We ran r²SCAN+rVV10 on a surface O atom (bonded to H and Si, and to Al of the adsorbate; 0.1 Å below the adsorbate-free surface's top heavy atom) beside the adsorbed product of the step O-AlMe2* + N2O → O-AlMe(OMe)* + N2 (earlier: AlMe3 monomer binds at O-H and loses Me as CH4) on α-cristobalite SiO2 (101) with silanol number α_OH = 4.9 nm⁻² (single silanols) (adsorbed at an areal density of 0.61/nm²) (remark: the product may have lower forms) and found that its d_O-H is 0.97 Å, its d_O-Si is 1.69 Å and its r(O_surf–Al_ads) is 1.98 Å.

We ran PBEsol (partly with r²SCAN force constants) + T-matrix and Boltzmann transport on interstitial Fe in monoclinic HfO2 (space group P21/c) (charge +2, 2 unpaired electrons, no free-carrier scattering, 1e20 defects/cm³, averaged over directions) (remark: the same calculation in r2SCAN missed its lab check on dopants that give free carriers; the defect's scattering is probably a little low; leaves out scattering by the defect's spin or reorientation; the host's anharmonic force constants fit less well than usual; sensitive to a small gap between the defect's levels) and found that its lattice thermal conductivity at 300 K with defect scattering from force-constant changes only (defect mass neglected) is 11.1 W/m·K.